scalar-relativistic ωB97M-V gives a single gas-phase pair of neutral Ni and Cs atoms (ΔE = E_pair − ΣE_atom, lowest electronic state identified) (remark: not checked against measurements) an energy relative to the separated atoms at R = 0.7 Å of 711.3 eV, an energy relative to the separated atoms at R = 0.8 Å of 426.8 eV, an energy relative to the separated atoms at R = 0.9 Å of 255.9 eV, an energy relative to the separated atoms at R = 1 Å of 155.0 eV, an energy relative to the separated atoms at R = 1.1 Å of 95.50 eV and an energy relative to the separated atoms at R = 1.2 Å of 59.70 eV.

scalar-relativistic LDA gives a single gas-phase pair of neutral Nb and Mo atoms (ΔE = E_pair − ΣE_atom, lowest electronic state identified) (remark: not checked against measurements) an energy relative to the separated atoms at R = 0.3 Å of 10316.9 eV, an energy relative to the separated atoms at R = 0.35 Å of 6988.0 eV, an energy relative to the separated atoms at R = 0.4 Å of 4973.8 eV, an energy relative to the separated atoms at R = 0.45 Å of 3489.7 eV, an energy relative to the separated atoms at R = 0.5 Å of 2502.2 eV and an energy relative to the separated atoms at R = 0.6 Å of 1397.3 eV.

scalar-relativistic CCSD(T) predicts that an isolated pair of neutral Na and Ca atoms (lowest electronic state found, relative to the separate atoms) (remark: not checked against measurements) has an energy relative to the separated atoms at R = 0.4 Å of 1039.9 eV, an energy relative to the separated atoms at R = 0.45 Å of 763.8 eV, an energy relative to the separated atoms at R = 0.5 Å of 559.4 eV, an energy relative to the separated atoms at R = 0.6 Å of 316.4 eV, an energy relative to the separated atoms at R = 0.7 Å of 193.4 eV and an energy relative to the separated atoms at R = 0.8 Å of 127.1 eV.

scalar-relativistic ωB97M-V predicts that a single gas-phase pair of neutral B and La atoms (ΔE = E_pair − ΣE_atom, lowest electronic state identified) (remark: not checked against measurements) has an energy relative to the separated atoms at R = 1.6 Å of 0.968 eV, an energy relative to the separated atoms at R = 1.8 Å of -1.478 eV and an energy relative to the separated atoms at R = 2 Å of -2.286 eV.

scalar-relativistic MP2 predicts that a single gas-phase pair of neutral Cl and Ar atoms (ΔE = E_pair − ΣE_atom, lowest electronic state identified) (remark: not checked against measurements; less sure, as one determinant describes the pair poorly) has an energy relative to the separated atoms at R = 0.25 Å of 3930.0 eV.

scalar-relativistic PBE0 predicts that an isolated pair of neutral Xe and Os atoms (lowest electronic state found, relative to the separate atoms) (remark: not checked against measurements; lacks spin-orbit coupling, which matters here) has an energy relative to the separated atoms at R = 3.25 Å of 0.084 eV.

scalar-relativistic ωB97M-V gives a single gas-phase pair of neutral Na and Ti atoms (ΔE = E_pair − ΣE_atom, lowest electronic state identified) (remark: not checked against measurements) an energy relative to the separated atoms at R = 1.5 Å of 7.867 eV, an energy relative to the separated atoms at R = 1.6 Å of 5.420 eV, an energy relative to the separated atoms at R = 1.8 Å of 2.705 eV, an energy relative to the separated atoms at R = 2 Å of 1.343 eV, an energy relative to the separated atoms at R = 2.2 Å of 0.561 eV and an energy relative to the separated atoms at R = 2.4 Å of 0.097 eV.

scalar-relativistic Hartree-Fock gives a single gas-phase pair of neutral He and Mg atoms (ΔE = E_pair − ΣE_atom, lowest electronic state identified) (remark: not checked against measurements) an energy relative to the separated atoms at R = 0.6 Å of 64.85 eV, an energy relative to the separated atoms at R = 0.7 Å of 41.40 eV, an energy relative to the separated atoms at R = 0.8 Å of 26.41 eV, an energy relative to the separated atoms at R = 0.9 Å of 17.01 eV, an energy relative to the separated atoms at R = 1 Å of 11.15 eV and an energy relative to the separated atoms at R = 1.1 Å of 7.488 eV.

scalar-relativistic LDA predicts that a single gas-phase pair of neutral Sc and Y atoms (ΔE = E_pair − ΣE_atom, lowest electronic state identified) (remark: not checked against measurements) has an energy relative to the separated atoms at R = 1.2 Å of 52.72 eV, an energy relative to the separated atoms at R = 1.3 Å of 34.09 eV, an energy relative to the separated atoms at R = 1.4 Å of 21.72 eV, an energy relative to the separated atoms at R = 1.5 Å of 13.45 eV, an energy relative to the separated atoms at R = 1.6 Å of 7.878 eV and an energy relative to the separated atoms at R = 1.8 Å of 1.524 eV.

scalar-relativistic r2SCAN predicts that an isolated pair of neutral N and Cd atoms (lowest electronic state found, relative to the separate atoms) (remark: not checked against measurements) has an energy relative to the separated atoms at R = 1.6 Å of 2.833 eV, an energy relative to the separated atoms at R = 1.8 Å of 0.895 eV, an energy relative to the separated atoms at R = 2 Å of -0.025 eV and an energy relative to the separated atoms at R = 2.2 Å of -0.276 eV.

scalar-relativistic MP2 predicts that a single gas-phase pair of neutral Al and K atoms (ΔE = E_pair − ΣE_atom, lowest electronic state identified) (remark: not checked against measurements) has an energy relative to the separated atoms at R = 0.4 Å of 1165.4 eV, an energy relative to the separated atoms at R = 0.45 Å of 844.6 eV, an energy relative to the separated atoms at R = 0.5 Å of 624.4 eV, an energy relative to the separated atoms at R = 0.6 Å of 366.3 eV, an energy relative to the separated atoms at R = 0.7 Å of 234.1 eV and an energy relative to the separated atoms at R = 0.8 Å of 160.3 eV.

scalar-relativistic Hartree-Fock gives a single gas-phase pair of neutral Ar atoms (ΔE = E_pair − ΣE_atom, lowest electronic state identified) (remark: the same calculation in r2SCAN missed its lab check on noble gases' repulsion below 80 eV) an energy relative to the separated atoms at R = 1.6 Å of 17.44 eV, an energy relative to the separated atoms at R = 1.8 Å of 9.635 eV, an energy relative to the separated atoms at R = 2 Å of 5.153 eV, an energy relative to the separated atoms at R = 2.2 Å of 2.694 eV, an energy relative to the separated atoms at R = 2.4 Å of 1.385 eV and an energy relative to the separated atoms at R = 2.6 Å of 0.703 eV.